Task: estimate the r2SCAN+U result for Ni3O6Si in R3.
Answer: stabilization energy of the lowest collinear or noncollinear state relative to the ferromagnet 0.0 meV per magnetic atom

Q: What does r2SCAN+U+rVV10 give for F8PtV in Pmna?
A: The magnetization M is 0.00 μB per atom.

Task: estimate the derived from AMSET without the carriers' screening of phonons (r2SCAN's bands fitted to HSE06's, with spin-orbit coupling), and from the phonons' Boltzmann equation (r2SCAN+rVV10) result for Bi4CuIr3Rh4Se8SnTe3 in R3 (temperature: 300).
Answer: peak n-type ZT at 600 K with the lattice thermal conductivity scaled from 300 K 0.85

Task: estimate the r²SCAN result for Al3BrGa2I8Se in P1.
Answer: enthalpy of formation -0.73 eV/atom

Q: What does r2SCAN+DMFT at 600 K give for Cu3GeO4 in R3m (double counting: following, bands: r2scan, kelvin: 600)?
A: The sensitivity of the electrical resistivity to a factor-of-ten decrease in the assumed scattering rate is 57 %.

Task: estimate the r²SCAN result for Ga3NbRhRu3 in R-3m (spin-orbit: if heavy).
Answer: ρ(300 K) for 8 nm × 8 nm wire (r2SCAN, SOC-corrected where applicable) 31.9 uOhm cm

Q: What does derived from HSE06 and from r2SCAN's bands fitted to HSE06's (with spin-orbit coupling) give for Ga5InN6 in Pmc21 (temperature: 300, bands: hse06, carriers: holes, doping: 19)?
A: The bandgap calculated with spin–orbit coupling (SOC) is 2.61 eV.

Task: estimate the PBEsol result for GeS4Y5 in I4/m.
Answer: volume per atom 21.2 Å^3/atom